DFT results

| crystal | symmetry | method | remark | ΔE_mix vs. I-42m BeCu2SiS4 and I-42m BeAg2SiS4 [meV atom⁻¹] |
|---|---|---|---|---|
| BeCuAgSiS4 | I-4 | HSE06 | doubtful: it includes the strain energy of another functional's geometry | 19.94 |